Within PET-MAD-S 1.6 (machine-learned potential), WC-type NTa ((0001) biaxial strain, ε = -4.5%) is found to have an E_strain of 104.0 meV atom⁻¹ and a mean biaxial stress (tension positive) of -38.25 GPa. AlGa3O6 in R3 ((0001) biaxial strain, ε = +0.8%) was studied in PET-OMAD-S (machine-learned potential), where its E_strain equals 1.717 meV atom⁻¹ and its mean biaxial stress (tension positive) equals 3.589 GPa.